Relaxed structures from a DFT study of an O vacancy near the interface of amorphous Al2O3 on β-Ga2O3(-201)

They can include metastable forms and reference structures, such as a clean host or a free molecule. Learned potentials proposed many of the starting structures, and made any amorphous part.

A reaction's end (Al48Ga60H2O161, charge +2), relaxed in r2SCAN:
271
Lattice="10.5862 0 0 0.3246 10.5813 0 0 0 25.3893" pbc="T T T"
Al 0.464 9.929 0.025
Ga 5.976 8.673 0.125
Ga 3.685 6.652 0.208
Ga 9.886 2.252 0.342
Ga 7.834 0.135 0.418
Ga 1.694 4.231 0.433
O 3.38 4.852 0.831
O 5.45 6.938 0.797
O 0.989 2.673 1.098
O 0.4 5.51 1.078
O 7.603 9.074 1.053
O 4.769 9.941 1.109
O 9.597 0.464 1.186
O 3.885 1.904 1.237
O 6.214 4.01 1.155
O 8.392 6.129 1.164
O 6.656 1.42 1.271
O 2.62 7.679 1.289
O 10.492 8.485 1.315
O 1.855 10.422 1.318
O 8.832 3.373 1.427
Ga 6.465 5.875 2.012
Ga 4.347 3.753 2.077
Ga 2.088 1.593 2.222
Ga 1.046 7.173 2.229
Ga 8.697 8.015 2.18
Ga 3.223 9.266 2.154
Ga 5.081 0.78 2.403
Ga 7.277 2.889 2.467
Ga 9.394 4.938 2.466
Ga 10.852 10.102 2.624
O 4.952 5.295 3.138
O 2.779 3.194 3.18
O 7.133 7.347 3.171
O 3.329 0.377 3.298
O 5.512 2.517 3.329
O 9.901 6.707 3.259
O 7.674 4.631 3.352
O 2.072 6.031 3.442
O 4.285 8.19 3.438
O 1.499 8.82 3.406
O 0.643 1.063 3.501
O 9.274 9.432 3.472
O 6.45 10.255 3.53
O 8.319 1.768 3.617
O 10.521 3.937 3.592
Ga 3.791 6.488 3.938
Ga 5.994 8.527 4.004
Ga 7.801 0.091 4.138
Ga 10.015 2.259 4.116
Ga 1.669 4.35 4.055
Ga 3.211 0.516 5.139
Ga 9.757 6.882 5.113
Ga 5.383 2.649 5.17
Ga 7.556 4.777 5.182
Ga 1.397 8.939 5.232
O 4.896 0.975 5.751
O 7.066 3.1 5.77
O 9.251 5.22 5.751
O 0.839 7.28 5.769
O 3.058 9.452 5.789
O 4.237 3.838 5.948
O 1.497 4.483 5.936
O 3.667 6.607 5.867
O 5.867 8.714 5.905
O 7.697 0.257 5.993
O 2.087 1.703 5.986
O 9.881 2.387 5.982
O 6.417 5.962 5.955
O 8.614 8.046 5.959
O 10.815 10.147 5.995
Ga 0.522 1.122 6.948
Ga 10.297 4.141 6.939
Ga 4.859 5.384 6.926
Ga 1.909 6.231 6.943
Ga 4.109 8.349 6.924
Ga 8.119 2.024 6.955
Ga 2.7 3.252 6.955
Ga 7.057 7.488 6.951
Ga 9.245 9.57 6.962
Ga 6.265 10.475 6.96
O 9.339 0.773 7.97
O 6.598 1.429 8.044
O 0.919 2.897 7.976
O 8.759 3.537 8.046
O 3.113 5.026 7.979
O 0.365 5.625 8.042
O 5.283 7.127 7.969
O 2.539 7.779 7.972
O 7.463 9.235 7.994
O 4.726 9.89 8.003
O 3.724 2.207 8.241
O 5.894 4.327 8.226
O 8.085 6.431 8.239
O 10.269 8.528 8.241
O 1.498 0.12 8.309
Ga 3.241 0.509 8.747
Ga 5.423 2.638 8.761
Ga 7.593 4.755 8.77
Ga 9.789 6.843 8.783
Ga 1.389 8.967 8.756
Ga 9.05 0.93 9.751
Ga 0.758 3.215 9.758
Ga 2.987 5.186 9.829
Ga 5.161 7.272 9.813
Ga 7.324 9.388 9.841
H 8.077 1.998 10.435
O 2.458 3.508 10.39
O 4.671 5.606 10.421
O 6.844 7.711 10.418
O 9.022 9.845 10.402
O 0.147 1.523 10.509
O 5.852 0.019 10.642
O 3.105 0.648 10.634
O 1.829 6.367 10.648
O 3.996 8.447 10.61
O 1.263 9.124 10.637
O 5.359 2.763 10.656
O 10.184 4.295 10.671
O 7.476 4.845 10.667
O 9.657 7.018 10.668
H 10.361 1.918 11.374
Ga 3.481 2.432 11.636
Ga 10.085 8.767 11.641
Ga 4.634 9.954 11.622
Ga 1.422 0.209 11.664
Ga 5.69 4.551 11.661
Ga 0.291 5.84 11.698
Ga 7.872 6.718 11.698
Ga 2.468 7.868 11.669
Ga 6.316 1.514 11.8
Ga 8.675 3.895 11.842
O 1.935 1.823 12.591
O 9.749 2.519 12.648
O 4.132 3.955 12.629
O 10.708 10.326 12.592
O 4.67 1.186 12.747
O 6.993 3.251 12.71
O 6.338 6.065 12.679
O 8.532 8.226 12.659
O 2.893 9.594 12.693
O 7.535 0.47 12.776
O 1.3 4.696 12.843
O 9.118 5.485 12.809
O 0.69 7.56 12.786
O 5.692 8.91 12.825
O 3.479 6.84 12.938
Ga 9.215 0.883 13.387
Ga 0.832 3.03 13.407
Ga 7.36 9.377 13.434
Ga 2.981 5.152 13.463
Ga 5.173 7.268 13.476
Al 2.791 9.725 14.476
Al 4.636 1.211 14.57
Al 6.893 3.38 14.564
Al 0.563 7.665 14.624
Al 9.139 5.538 14.651
O 4.449 10.142 14.936
O 6.284 1.754 14.954
O 8.579 3.878 14.992
O 1.288 0.264 15.124
O 0.196 5.992 15.115
O 9.078 1.001 15.183
O 0.702 2.913 15.2
O 5.674 4.539 15.194
O 2.162 8.238 15.186
O 2.877 5.049 15.262
O 7.996 6.705 15.32
O 5.328 7.382 15.312
O 7.257 9.521 15.258
O 3.495 2.323 15.357
O 9.971 8.778 15.398
Al 6.424 6.088 15.942
Al 1.827 1.721 16.028
Al 7.266 0.703 16.146
Al 4.051 3.903 16.116
Al 9.628 2.757 16.22
Al 5.545 9.065 16.182
Al 10.485 10.367 16.198
Al 1.361 5.179 16.469
Al 8.449 8.31 16.451
O 5.61 0.165 17.033
O 7.932 2.328 16.98
Al 2.328 8.325 17.014
O 0.098 1.399 17.117
O 10.47 4.189 17.175
O 8.702 10.241 17.245
O 1.485 6.793 17.348
O 6.736 8.102 17.342
O 3.942 9.066 17.262
O 2.643 4.182 17.431
O 6.939 5.253 17.392
O 1.026 9.492 17.449
O 2.587 1.048 17.552
O 5.088 3.522 17.655
O 9.3 7.195 17.704
Al 4.076 0.155 17.933
Al 6.968 3.409 18.094
Al 1.057 0.454 18.311
Al 8.219 5.931 18.38
Al 3.806 4.112 18.733
Al 0.317 7.405 18.713
Al 7.787 0.501 18.871
Al 10.22 4.087 18.923
O 8.465 4.233 18.976
O 6.632 1.895 19.142
Al 6.615 8.249 19.133
O 10.692 5.732 19.557
O 2.101 7.903 19.599
O 4.375 0.434 19.67
O 4.171 5.559 19.657
O 7.478 6.788 19.729
O 4.913 8.332 19.714
O 7.542 9.605 19.727
O 0.476 2.849 19.841
O 9.157 0.672 19.896
O 10.297 8.573 19.929
O 1.174 0.158 19.968
O 3.489 2.922 19.993
Al 3.599 7.168 20.125
Al 5.222 2.054 20.278
Al 1.944 3.05 20.821
Al 4.412 9.704 20.806
Al 10.535 1.257 20.924
O 5.819 3.708 20.95
Al 1.232 9.09 20.859
Al 9.062 9.578 20.895
Al 5.03 5.286 21.337
Al 0.325 5.803 21.312
Al 7.986 6.477 21.409
O 1.664 4.641 21.665
O 9.242 5.22 21.84
O 4.084 6.845 21.805
O 2.914 9.405 21.77
O 8.648 8.013 21.936
O 10.603 10.22 21.933
O 5.408 1.46 21.971
O 1.571 1.808 21.957
O 0.913 7.31 21.994
O 6.405 6.224 22.081
O 5.544 9.302 22.091
O 9.5 2.194 22.24
O 8.147 10.534 22.323
Al 6.162 0.053 22.752
Al 5.611 3.121 22.756
O 4.29 4.385 22.753
Al 5.483 7.626 22.834
Al 8.895 3.72 22.901
Al 9.259 0.635 23.224
Al 2.652 4.743 23.167
O 7.195 3.69 23.485
Al 3.104 9.393 23.562
Al 1.741 1.704 23.681
Al 0.984 7.356 23.731
Al 8.627 8.275 23.686
O 6.919 7.947 24.001
O 3.057 0.515 24.102
O 2.065 3.391 24.153
O 2.192 6.112 24.218
O 9.871 7.027 24.241
O 4.267 8.138 24.196
O 1.527 8.937 24.267
O 0.24 1.016 24.366
O 5.272 2.407 24.405
O 9.755 4.127 24.419
O 9.409 9.716 24.414
O 6.203 10.486 24.509
O 8.261 1.664 24.683
Al 4.49 0.963 25.139
Al 6.82 2.872 25.135
Al 9.585 5.646 25.295

A reaction's end (Al48Ga60H2O161, charge +2), relaxed in r2SCAN:
271
Lattice="10.5862 0 0 0.3246 10.5813 0 0 0 25.3893" pbc="T T T"
Al 0.465 9.929 0.025
Ga 5.977 8.674 0.125
Ga 3.686 6.652 0.208
Ga 9.887 2.251 0.343
Ga 7.834 0.136 0.416
Ga 1.696 4.231 0.433
O 3.381 4.854 0.831
O 5.451 6.939 0.797
O 0.989 2.674 1.098
O 0.401 5.51 1.079
O 7.604 9.075 1.053
O 4.769 9.944 1.107
O 9.596 0.464 1.186
O 3.886 1.906 1.236
O 6.216 4.012 1.155
O 8.395 6.131 1.165
O 6.659 1.423 1.271
O 2.62 7.679 1.288
O 10.493 8.483 1.316
O 1.854 10.423 1.317
O 8.833 3.376 1.423
Ga 6.468 5.876 2.012
Ga 4.348 3.755 2.077
Ga 2.087 1.595 2.222
Ga 1.047 7.172 2.231
Ga 8.7 8.014 2.179
Ga 3.222 9.267 2.152
Ga 5.079 0.784 2.401
Ga 7.28 2.891 2.466
Ga 9.399 4.937 2.467
Ga 10.853 10.102 2.624
O 4.953 5.297 3.138
O 2.781 3.196 3.181
O 7.135 7.348 3.169
O 3.327 0.38 3.294
O 5.514 2.521 3.327
O 9.904 6.704 3.263
O 7.678 4.631 3.353
O 2.072 6.032 3.448
O 4.286 8.19 3.432
O 1.501 8.821 3.406
O 0.643 1.063 3.502
O 9.274 9.432 3.47
O 6.45 10.259 3.526
O 8.325 1.773 3.616
O 10.525 3.935 3.594
Ga 3.793 6.489 3.938
Ga 5.994 8.529 3.995
Ga 7.803 0.096 4.125
Ga 10.02 2.259 4.129
Ga 1.672 4.349 4.064
Ga 3.199 0.527 5.134
Ga 9.767 6.87 5.118
Ga 5.376 2.658 5.167
Ga 7.566 4.77 5.185
Ga 1.403 8.945 5.231
O 4.888 0.98 5.737
O 7.063 3.097 5.77
O 9.256 5.212 5.763
O 0.839 7.294 5.779
O 3.072 9.451 5.778
O 1.497 4.49 5.943
O 3.671 6.611 5.867
O 5.873 8.713 5.897
O 7.697 0.256 5.981
O 2.08 1.717 5.977
O 9.88 2.387 5.994
O 4.231 3.841 5.951
O 6.419 5.955 5.951
O 8.628 8.038 5.968
O 10.82 10.151 5.995
Ga 4.859 5.383 6.926
Ga 1.911 6.232 6.942
Ga 7.06 7.478 6.936
Ga 4.109 8.351 6.926
Ga 9.252 9.578 6.949
Ga 6.261 10.482 6.924
Ga 0.529 1.13 6.961
Ga 8.116 2.02 6.955
Ga 2.69 3.255 6.969
Ga 10.304 4.139 6.975
O 9.329 0.762 7.971
O 6.588 1.423 8.033
O 0.923 2.907 8
O 3.114 5.027 7.982
O 0.359 5.659 8.029
O 5.285 7.128 7.966
O 2.535 7.777 7.972
O 7.47 9.239 7.968
O 4.756 9.883 8.013
O 8.753 3.527 8.055
O 1.546 0.076 8.242
O 3.727 2.201 8.234
O 5.896 4.328 8.227
O 8.079 6.434 8.245
O 10.224 8.58 8.311
Ga 3.255 0.504 8.752
Ga 5.422 2.638 8.757
Ga 7.594 4.754 8.774
Ga 9.784 6.858 8.779
Ga 1.385 8.964 8.757
Ga 9.188 1.068 9.751
Ga 0.782 3.08 9.844
Ga 2.977 5.174 9.829
Ga 5.154 7.261 9.812
Ga 7.198 9.416 9.756
O 0.279 1.388 10.395
H 8.131 2.053 10.43
O 2.481 3.499 10.406
O 4.667 5.602 10.42
O 6.841 7.734 10.402
O 8.891 9.981 10.516
O 3.112 0.657 10.631
O 4 8.453 10.603
O 1.236 9.093 10.639
O 5.828 0.044 10.651
O 5.366 2.777 10.651
O 10.207 4.266 10.661
O 7.491 4.853 10.672
O 1.836 6.365 10.656
O 9.669 7.021 10.673
H 8.505 10.358 11.38
Ga 1.339 0.29 11.599
Ga 4.596 9.972 11.637
Ga 3.473 2.436 11.657
Ga 5.693 4.556 11.661
Ga 0.306 5.79 11.68
Ga 7.878 6.707 11.678
Ga 2.484 7.876 11.665
Ga 10.175 8.672 11.721
Ga 6.289 1.553 11.819
Ga 8.71 3.864 11.825
O 1.95 1.817 12.622
O 4.146 3.958 12.641
O 8.533 8.238 12.63
O 10.684 10.296 12.595
O 7.595 0.422 12.659
O 6.984 3.242 12.706
O 6.341 6.079 12.668
O 2.861 9.612 12.664
O 4.673 1.186 12.761
O 9.704 2.577 12.763
O 1.312 4.688 12.848
O 9.12 5.484 12.797
O 0.709 7.525 12.821
O 5.692 8.92 12.819
O 3.483 6.843 12.938
Ga 9.256 0.919 13.386
Ga 0.813 3.02 13.392
Ga 7.357 9.357 13.449
Ga 2.986 5.151 13.467
Ga 5.174 7.274 13.472
Al 2.769 9.735 14.447
Al 4.638 1.202 14.588
Al 6.898 3.378 14.561
Al 9.138 5.536 14.638
Al 0.574 7.646 14.658
O 6.305 1.734 14.919
O 4.431 10.134 14.925
O 8.564 3.895 15.019
O 1.27 0.266 15.121
O 0.193 5.976 15.125
O 9.06 0.979 15.179
O 0.708 2.92 15.204
O 5.676 4.533 15.192
O 2.169 8.246 15.187
O 2.884 5.054 15.267
O 7.998 6.712 15.311
O 5.335 7.382 15.309
O 7.255 9.528 15.253
O 3.504 2.321 15.368
O 9.972 8.767 15.405
Al 6.429 6.082 15.933
Al 1.823 1.723 16.021
Al 7.276 0.704 16.142
Al 4.052 3.905 16.119
Al 9.632 2.769 16.223
Al 5.535 9.065 16.182
Al 10.486 10.365 16.191
Al 1.362 5.171 16.471
Al 8.451 8.308 16.461
O 5.597 0.179 17.009
O 7.93 2.325 16.978
Al 2.332 8.33 17.014
O 0.086 1.397 17.114
O 10.473 4.186 17.185
O 8.697 10.234 17.247
O 1.484 6.797 17.341
O 6.736 8.114 17.341
O 3.945 9.068 17.267
O 2.646 4.184 17.434
O 6.938 5.258 17.391
O 1.026 9.492 17.449
O 2.579 1.049 17.548
O 5.091 3.523 17.657
O 9.3 7.192 17.707
Al 4.071 0.163 17.928
Al 6.968 3.408 18.092
Al 1.049 0.456 18.309
Al 8.218 5.93 18.381
Al 3.809 4.113 18.736
Al 0.32 7.404 18.712
Al 7.79 0.501 18.872
Al 10.219 4.087 18.929
O 8.463 4.231 18.976
O 6.633 1.893 19.141
Al 6.615 8.251 19.133
O 10.693 5.732 19.558
O 2.102 7.901 19.597
O 4.377 0.435 19.665
O 4.173 5.56 19.659
O 7.479 6.788 19.729
O 4.914 8.331 19.716
O 7.542 9.606 19.729
O 0.477 2.848 19.844
O 9.16 0.672 19.895
O 10.299 8.573 19.928
O 1.175 0.158 19.967
O 3.49 2.921 19.994
Al 3.6 7.168 20.127
Al 5.224 2.054 20.277
Al 1.946 3.05 20.822
Al 4.414 9.706 20.804
Al 10.538 1.257 20.924
O 5.821 3.708 20.949
Al 1.234 9.091 20.858
Al 9.064 9.578 20.896
Al 5.032 5.286 21.338
Al 0.327 5.803 21.313
Al 7.987 6.478 21.409
O 1.666 4.641 21.666
O 9.244 5.22 21.839
O 4.084 6.845 21.807
O 2.915 9.406 21.768
O 8.65 8.013 21.936
O 10.605 10.22 21.932
O 5.41 1.46 21.97
O 1.573 1.808 21.958
O 0.915 7.311 21.994
O 6.406 6.224 22.082
O 5.544 9.303 22.091
O 9.502 2.195 22.24
O 8.149 10.535 22.322
Al 6.164 0.053 22.752
Al 5.613 3.121 22.756
O 4.292 4.385 22.753
Al 5.484 7.627 22.833
Al 8.897 3.72 22.901
Al 9.261 0.636 23.224
Al 2.654 4.743 23.167
O 7.197 3.691 23.484
Al 3.106 9.393 23.561
Al 1.743 1.705 23.682
Al 0.985 7.357 23.731
Al 8.629 8.275 23.686
O 6.92 7.948 24.001
O 3.059 0.515 24.102
O 2.067 3.392 24.153
O 2.194 6.112 24.218
O 9.873 7.027 24.241
O 4.268 8.139 24.196
O 1.528 8.938 24.266
O 0.241 1.016 24.366
O 5.274 2.407 24.404
O 9.758 4.129 24.417
O 9.411 9.716 24.413
O 6.206 10.487 24.509
O 8.263 1.665 24.683
Al 4.491 0.963 25.138
Al 6.823 2.873 25.135
Al 9.587 5.646 25.296

A reaction's end (Al48Ga60H2O161, charge +2), relaxed in r2SCAN:
271
Lattice="10.5862 0 0 0.3246 10.5813 0 0 0 25.3893" pbc="T T T"
Al 0.459 9.937 0.025
Ga 5.972 8.679 0.123
Ga 3.684 6.653 0.199
Ga 9.884 2.258 0.341
Ga 7.83 0.139 0.417
Ga 1.693 4.235 0.43
O 3.378 4.855 0.831
O 5.449 6.941 0.795
O 0.987 2.679 1.099
O 0.398 5.516 1.078
O 7.599 9.078 1.054
O 4.763 9.943 1.109
O 9.593 0.468 1.187
O 3.882 1.906 1.239
O 6.216 4.012 1.154
O 8.391 6.133 1.167
O 6.652 1.423 1.272
O 2.622 7.676 1.286
O 10.487 8.487 1.317
O 1.851 10.427 1.319
O 8.833 3.379 1.429
Ga 6.468 5.878 2.006
Ga 4.346 3.751 2.074
Ga 3.22 9.266 2.147
Ga 2.082 1.595 2.224
Ga 1.045 7.169 2.22
Ga 8.697 8.021 2.181
Ga 5.077 0.783 2.4
Ga 7.273 2.896 2.463
Ga 9.393 4.941 2.467
Ga 10.847 10.107 2.627
O 4.959 5.29 3.129
O 2.781 3.193 3.181
O 7.135 7.346 3.168
O 3.326 0.376 3.302
O 5.512 2.516 3.334
O 9.906 6.707 3.267
O 7.679 4.63 3.361
O 2.071 6.031 3.449
O 4.285 8.19 3.441
O 1.506 8.816 3.388
O 0.636 1.073 3.5
O 9.265 9.439 3.471
O 6.443 10.256 3.528
O 8.314 1.775 3.609
O 10.524 3.943 3.592
Ga 3.8 6.479 3.922
Ga 5.998 8.525 3.996
Ga 7.791 0.105 4.126
Ga 10.004 2.27 4.114
Ga 1.672 4.345 4.056
Ga 3.232 0.499 5.143
Ga 9.784 6.851 5.122
Ga 5.395 2.639 5.178
Ga 7.576 4.758 5.195
Ga 1.428 8.915 5.207
O 4.911 0.96 5.755
O 7.077 3.085 5.783
O 9.271 5.199 5.767
O 3.697 6.579 5.849
O 0.86 7.277 5.785
O 3.075 9.431 5.797
O 1.503 4.461 5.942
O 5.893 8.707 5.904
O 10.834 10.131 5.919
O 7.697 0.263 5.986
O 2.106 1.68 6
O 9.873 2.387 5.985
O 4.244 3.812 5.968
O 6.445 5.949 5.973
O 8.649 8.021 5.982
Ga 0.517 1.117 6.873
Ga 4.879 5.362 6.931
Ga 1.935 6.175 6.907
Ga 4.167 8.325 6.889
Ga 9.258 9.582 6.879
Ga 8.121 2.021 7.007
Ga 2.696 3.236 6.99
Ga 10.301 4.134 6.997
Ga 7.077 7.482 6.972
Ga 6.271 10.48 6.983
O 9.394 0.707 7.917
O 0.907 2.881 8.004
O 3.118 4.992 7.982
O 0.366 5.677 8.026
O 5.317 7.122 7.97
O 2.641 7.673 7.953
O 7.489 9.25 7.999
O 4.709 9.885 8.003
O 6.592 1.435 8.055
O 8.747 3.537 8.063
O 5.9 4.322 8.241
O 1.456 0.025 8.309
O 3.713 2.179 8.256
O 8.107 6.446 8.259
O 10.324 8.62 8.31
Ga 3.214 0.493 8.778
Ga 5.406 2.636 8.775
Ga 7.596 4.772 8.787
Ga 9.803 6.885 8.805
Ga 1.55 8.801 8.769
Ga 9.997 0.096 9.511
Ga 2.95 5.18 9.833
Ga 5.151 7.297 9.818
Ga 7.352 9.463 9.847
Ga 0.709 3.049 9.85
H 8.028 2.131 10.036
O 2.426 3.508 10.407
O 4.645 5.627 10.414
O 6.832 7.767 10.418
O 0.293 1.357 10.473
O 9.045 9.834 10.483
H 8.359 1.801 10.624
O 1.809 6.416 10.624
O 3.941 8.471 10.583
O 1.181 9.18 10.588
O 5.845 0.051 10.653
O 3.111 0.671 10.652
O 5.36 2.779 10.664
O 10.176 4.27 10.668
O 7.473 4.856 10.678
O 9.644 7.017 10.685
Ga 4.603 9.975 11.611
Ga 1.362 0.326 11.725
Ga 3.458 2.463 11.655
Ga 5.675 4.569 11.656
Ga 0.282 5.82 11.669
Ga 7.844 6.729 11.69
Ga 2.441 7.894 11.705
Ga 10.05 8.74 11.758
Ga 6.26 1.533 11.856
Ga 8.691 3.911 11.872
O 4.124 3.983 12.631
O 1.958 1.865 12.672
O 6.967 3.268 12.71
O 6.313 6.087 12.67
O 8.486 8.214 12.703
O 2.846 9.616 12.678
O 10.705 10.295 12.677
O 7.52 0.488 12.763
O 4.636 1.204 12.773
O 9.684 2.591 12.753
O 1.289 4.721 12.839
O 9.104 5.514 12.816
O 0.689 7.57 12.795
O 5.656 8.932 12.816
O 3.463 6.856 12.94
Ga 9.208 0.924 13.357
Ga 0.78 3.057 13.4
Ga 7.324 9.407 13.434
Ga 2.965 5.165 13.471
Ga 5.156 7.287 13.481
Al 2.765 9.747 14.471
Al 4.616 1.227 14.597
Al 6.874 3.403 14.565
Al 0.554 7.674 14.645
Al 9.119 5.56 14.657
O 4.423 10.154 14.935
O 6.269 1.775 14.954
O 8.543 3.915 15.023
O 1.271 0.284 15.134
O 10.766 6.004 15.12
O 9.054 1.008 15.174
O 0.69 2.945 15.209
O 5.653 4.562 15.198
O 2.152 8.256 15.187
O 2.863 5.069 15.268
O 7.979 6.728 15.331
O 5.312 7.401 15.315
O 7.231 9.543 15.256
O 3.483 2.344 15.378
O 9.957 8.786 15.404
Al 6.408 6.107 15.95
Al 1.808 1.747 16.029
Al 7.264 0.72 16.135
Al 4.037 3.925 16.123
Al 9.612 2.775 16.217
Al 5.527 9.085 16.185
Al 10.472 10.387 16.182
Al 1.343 5.188 16.472
Al 8.434 8.327 16.456
O 5.587 0.189 17.026
O 7.921 2.335 16.991
Al 2.315 8.343 17.017
O 0.076 1.415 17.117
O 10.453 4.206 17.183
O 8.683 10.248 17.244
O 1.468 6.81 17.346
O 6.718 8.12 17.343
O 3.927 9.083 17.269
O 2.63 4.203 17.439
O 6.92 5.269 17.4
O 1.009 9.506 17.448
O 2.567 1.067 17.556
O 5.074 3.536 17.661
O 9.284 7.209 17.709
Al 4.057 0.176 17.933
Al 6.954 3.42 18.097
Al 1.036 0.467 18.307
Al 8.204 5.943 18.382
Al 3.794 4.126 18.738
Al 0.301 7.417 18.71
Al 7.774 0.516 18.865
Al 10.203 4.099 18.927
O 8.448 4.247 18.983
O 6.618 1.907 19.146
Al 6.602 8.264 19.133
O 10.679 5.745 19.559
O 2.091 7.915 19.601
O 4.361 0.448 19.672
O 4.161 5.571 19.663
O 7.465 6.802 19.73
O 4.902 8.343 19.718
O 7.529 9.62 19.728
O 0.46 2.861 19.845
O 9.143 0.682 19.896
O 10.286 8.585 19.93
O 1.16 0.171 19.965
O 3.478 2.934 19.997
Al 3.588 7.18 20.128
Al 5.21 2.065 20.279
Al 1.931 3.06 20.82
Al 4.401 9.717 20.805
Al 10.523 1.268 20.92
Al 1.222 9.103 20.855
Al 9.05 9.59 20.891
O 5.808 3.718 20.954
Al 5.021 5.297 21.338
Al 0.316 5.814 21.311
Al 7.976 6.487 21.407
O 1.654 4.651 21.666
O 9.233 5.231 21.842
O 4.074 6.857 21.809
O 2.903 9.417 21.77
O 8.64 8.022 21.934
O 10.593 10.231 21.932
O 5.399 1.47 21.973
O 1.562 1.817 21.956
O 0.905 7.319 21.996
O 6.396 6.233 22.083
O 5.53 9.313 22.094
O 9.491 2.203 22.242
O 8.138 10.542 22.326
Al 6.153 0.063 22.751
Al 5.603 3.132 22.756
O 4.283 4.398 22.758
Al 5.475 7.635 22.831
Al 8.888 3.73 22.899
Al 9.253 0.642 23.222
Al 2.643 4.751 23.164
O 7.189 3.697 23.485
Al 3.098 9.399 23.56
Al 1.735 1.711 23.678
Al 0.977 7.364 23.731
Al 8.621 8.284 23.682
O 6.913 7.956 24
O 3.05 0.521 24.103
O 2.059 3.398 24.151
O 2.186 6.118 24.22
O 9.865 7.036 24.243
O 4.261 8.144 24.198
O 1.522 8.943 24.269
O 0.234 1.024 24.367
O 5.265 2.415 24.406
O 9.75 4.134 24.419
O 9.404 9.724 24.415
O 6.197 10.494 24.51
O 8.256 1.671 24.686
Al 4.484 0.97 25.135
Al 6.817 2.876 25.13
Al 9.582 5.652 25.294
